First-principles data

formula  space group  system  theory  result
CsBH2F2  P-4m2  Pmm2 order with 67% unlike pairs  PBEsol  directionally averaged hole effective mass (harmonic mean) 4.960 m_0; G_VRH 5.71 GPa; Hill-averaged Young's modulus 15.00 GPa; maximum zone-centre phonon frequency ω_max of the modelled cell 2237 cm^-1; total energy with respect to the Imm2-ordered phase 3.978 meV per atom; Hill-averaged Poisson ratio 0.315
Rb4IrO4  C2/m  -  PBEsol  net magnetization 0.3 μB per atom